First-principles data

free pair of neutral cesium and lead atoms, lowest state found, classical two-body scattering using the repulsive portion of V(R), COM collision energy by scalar-relativistic CCSD(T) (remark: not checked against measurements) => momentum-transfer cross section (at 100 eV) 6.58 Å², momentum-transfer cross section (at 300 eV) 4.17 Å², momentum-transfer cross section (at 1000 eV) 2.40 Å², momentum-transfer cross section (at 3000 eV) 1.33 Å²
free pair of neutral fluorine and titanium atoms, lowest state found, classical two-body scattering using the repulsive portion of V(R), COM collision energy by scalar-relativistic MP2 (remark: not checked against measurements) => momentum-transfer cross section (at 100 eV) 2.16 Å², momentum-transfer cross section (at 300 eV) 1.25 Å², momentum-transfer cross section (at 1000 eV) 0.615 Å², momentum-transfer cross section (at 3000 eV) 0.255 Å²
free pair of neutral copper and arsenic atoms, lowest state found, classical two-body scattering using the repulsive portion of V(R), COM collision energy by scalar-relativistic MP2 (remark: not checked against measurements) => momentum-transfer cross section (at 100 eV) 3.59 Å², momentum-transfer cross section (at 300 eV) 2.31 Å²
an isolated pair of neutral Li and Os atoms, lowest electronic state found, classical scattering by the repulsive part of the potential, by centre-of-mass energy by scalar-relativistic PBE0 (remark: not checked against measurements) => momentum-transfer cross section (at 100 eV) 2.07 Å², momentum-transfer cross section (at 300 eV) 1.14 Å², momentum-transfer cross section (at 1000 eV) 0.523 Å², momentum-transfer cross section (at 3000 eV) 0.222 Å²
free pair of neutral lithium and iodine atoms, lowest state found, classical two-body scattering using the repulsive portion of V(R), COM collision energy by scalar-relativistic Hartree-Fock (remark: not checked against measurements) => momentum-transfer cross section (at 100 eV) 2.39 Å², momentum-transfer cross section (at 300 eV) 1.24 Å², momentum-transfer cross section (at 1000 eV) 0.515 Å², momentum-transfer cross section (at 3000 eV) 0.203 Å²
free pair of neutral manganese and bromine atoms, lowest state found, classical two-body scattering using the repulsive portion of V(R), COM collision energy by scalar-relativistic ωB97M-V (remark: not checked against measurements) => momentum-transfer cross section (at 100 eV) 3.87 Å², momentum-transfer cross section (at 300 eV) 2.39 Å², momentum-transfer cross section (at 1000 eV) 1.26 Å², momentum-transfer cross section (at 3000 eV) 0.624 Å²
an isolated pair of neutral Zn and As atoms, lowest electronic state found, classical scattering by the repulsive part of the potential, by centre-of-mass energy by scalar-relativistic PBE0 (remark: not checked against measurements) => momentum-transfer cross section (at 100 eV) 3.67 Å², momentum-transfer cross section (at 300 eV) 2.33 Å², momentum-transfer cross section (at 1000 eV) 1.30 Å², momentum-transfer cross section (at 3000 eV) 0.662 Å²
free pair of neutral vanadium and tantalum atoms, lowest state found, classical two-body scattering using the repulsive portion of V(R), COM collision energy by scalar-relativistic LDA (remark: not checked against measurements) => momentum-transfer cross section (at 100 eV) 3.77 Å², momentum-transfer cross section (at 300 eV) 2.52 Å², momentum-transfer cross section (at 1000 eV) 1.47 Å², momentum-transfer cross section (at 3000 eV) 0.799 Å²